{"formula": "Fe2RhRuSr2Si4", "sg": "No. 21", "xc": "HSE06 hybrid DFT", "E_f [eV per atom]": -0.36}
{"formula": "NbTa2Se6H3", "sg": "No. 8", "xc": "SevenNet-0+D3(BJ) (machine-learned potential)", "E_f [eV per atom]": -0.70}
{"formula": "WTaSe2Te2", "sg": "No. 156", "xc": "r2SCAN+rVV10", "E_f [eV per atom]": -0.47}
{"formula": "Hg2AgAlTe4", "sg": "I-42m", "xc": "r2SCAN+rVV10", "E_f [eV per atom]": -0.28}
{"formula": "BiLaLi2Te4", "sg": "No. 10", "xc": "optB88-vdW", "remark": "doubtful: it includes the strain energy of another functional's geometry", "E_f [eV per atom]": -0.98}
{"formula": "InCuSrSe3", "sg": "No. 11", "xc": "DFT (PBEsol)", "E_f [eV per atom]": -0.93}
{"formula": "InZnPtRh", "sg": "No. 47", "xc": "PET-MAD-S 1.6 (machine-learned potential)", "E_f [eV per atom]": -0.52}
{"formula": "HgRuZr2", "sg": "No. 123", "xc": "DFT (PBEsol)", "E_f [eV per atom]": -0.43}
{"formula": "SbSO3F", "sg": "P21/m", "xc": "r2SCAN meta-GGA", "E_f [eV per atom]": -1.48}
{"formula": "PtPdBa2Ge6", "sg": "No. 38", "xc": "HSE06 hybrid DFT", "E_f [eV per atom]": -0.65}
{"formula": "NiPd2RuGe2", "sg": "No. 115", "xc": "r2SCAN meta-GGA", "E_f [eV per atom]": -0.29}
{"formula": "lithium tetrachloroaluminate", "sg": "No. 82", "xc": "RPA@r2SCAN", "E_f [eV per atom]": -1.93}